bismuth indium telluride BiIn3Te6 (P21/m, no. 11), bismuth antisite on the indium site, at (0.85, 0.25, 0.31), Wyckoff 2e, for the growth condition that minimizes the defect's E_f by r2SCAN+rVV10 with HSE06 band edges (remark: further charges may be stable) => formation energy for E_F in the middle of the band gap 0.00 eV
HgCdS2 (Pna21), F on S's site, site 4a at 0.08 0.62 0.63, in the growth that favours it most by r2SCAN+rVV10 with HSE06 band edges (remark: further charges may be stable) => formation energy for E_F in the middle of the band gap 0.52 eV
Bi14O16(SeO4)5 (C2), F on O's site, site 4c at 0.23 0.22 0.31, in equilibrium with the phases into which the crystal would decompose by r2SCAN with HSE06 band edges => formation energy for E_F in the middle of the band gap 0.27 eV
ordered Ba0.5Sr0.5AgTeF (P4mm, no. 99), barium monovacancy, in the growth limit that most favours this defect by r2SCAN with HSE06 band edges (remark: further charges may be stable) => formation energy for E_F in the middle of the band gap -0.15 eV
C (Fd-3m), interstitial Mn, in the growth that favours it most by r2SCAN with HSE06 band edges => formation energy for E_F in the middle of the band gap 15.21 eV
ScAlTeO6 (P-31c), Al vacancy, in the growth that favours it most by r2SCAN with HSE06 band edges (remark: further charges may be stable) => formation energy for E_F in the middle of the band gap 3.47 eV
CaV2O6 (C2/m), O vacancy, site 4i at 0.09 0 0.73, in the growth that favours it most by r2SCAN with HSE06 band edges (remark: further charges may be stable) => formation energy for E_F in the middle of the band gap 1.40 eV
zinc molybdenum oxide Zn3Mo2O9 (P21/m, no. 11), substitutional cerium on the zinc site, Wyckoff 2a (0, 0, 0), at the chemical potential limit that most favors the defect by r2SCAN with HSE06 band edges => formation energy for E_F in the middle of the band gap 1.27 eV
N6OP4 (Pnnm, no. 58), nitrogen interstitial, equilibrated with the crystal's decomposition phases by r2SCAN with HSE06 band edges => formation energy for E_F in the middle of the band gap 4.17 eV
AlCdSbTe (R3m, no. 160), substitutional indium on the cadmium site, in the growth limit that most favours this defect by r2SCAN+rVV10 with HSE06 band edges (remark: further charges may be stable) => formation energy for E_F in the middle of the band gap 0.30 eV
AsAuGe (C2, no. 5), substitutional carbon on the arsenic site, in the growth limit that most favours this defect by r2SCAN with HSE06 band edges => formation energy for E_F in the middle of the band gap 3.10 eV
Nb2O15P4 (P21, no. 4), lithium in an interstitial position, in the growth limit that most favours this defect by r2SCAN with HSE06 band edges => formation energy for E_F in the middle of the band gap 0.01 eV
Rb3PdH5 (P4/mbm), Pd vacancy, in equilibrium with the phases into which the crystal would decompose by r2SCAN with HSE06 band edges => formation energy for E_F in the middle of the band gap 1.77 eV
ordered CaHf0.5Zr0.5O3 (P21/c, no. 14), substitutional nitrogen on the oxygen site, at (0.14, 0.2, 0.44), Wyckoff 4e, for the growth condition that minimizes the defect's E_f by r2SCAN with HSE06 band edges (remark: further charges may be stable) => formation energy for E_F in the middle of the band gap 1.54 eV
HgBeS2 (I-42d), Al on Be's site, in the growth that favours it most by r2SCAN with HSE06 band edges => formation energy for E_F in the middle of the band gap -0.16 eV
α-AgI3O8, substitutional calcium on the silver site, 2b site (0.5, 0, 0.03), in equilibrium with the compound's decomposition products by r2SCAN with HSE06 band edges (remark: further charges may be stable) => formation energy for E_F in the middle of the band gap 1.12 eV
At5Br3K8 (R-3m, no. 166), substitutional strontium on the potassium site, 6c position, (x, y, z) = (0, 0, 0.26), growth chemical potentials minimizing the defect's E_form by r2SCAN+rVV10 with HSE06 band edges => formation energy for E_F in the middle of the band gap -1.36 eV
AsMgPSn (I212121, no. 24), hydrogen in an interstitial position, in the growth limit that most favours this defect by r2SCAN+rVV10 with HSE06 band edges => formation energy for E_F in the middle of the band gap 1.32 eV
O26Si4Sr3Ta6 (P-62m, no. 189), substitutional titanium on the tantalum site, in the growth limit that most favours this defect by r2SCAN with HSE06 band edges => formation energy for E_F in the middle of the band gap 0.53 eV
Mg2ZnSeS2 (Cmc21), N on Se's site, in the growth that favours it most by r2SCAN with HSE06 band edges (remark: further charges may be stable) => formation energy for E_F in the middle of the band gap 1.91 eV
BO3PSr3 (P63/mmc, no. 194), oxygen monovacancy, in the growth limit that most favours this defect by r2SCAN with HSE06 band edges => formation energy for E_F in the middle of the band gap 1.29 eV
ordered CdTe0.75Se0.25 (P-43m, no. 215), selenium antisite on the cadmium site, in the growth limit that most favours this defect by r2SCAN+rVV10 with HSE06 band edges => formation energy for E_F in the middle of the band gap 1.76 eV
silver gold indium oxide AgAuIn2O4 (P-6m2, no. 187), oxygen monovacancy, 2h site at (1/3, 2/3, 0.34), chemical potentials set by the decomposition phases by r2SCAN with HSE06 band edges (remark: further charges may be stable) => formation energy for E_F in the middle of the band gap 2.34 eV
lutetium bismuth oxide LuBiO3 (C2/c, no. 15), bismuth monovacancy, in the growth limit that most favours this defect by r2SCAN with HSE06 band edges (remark: further charges may be stable) => formation energy for E_F in the middle of the band gap 1.62 eV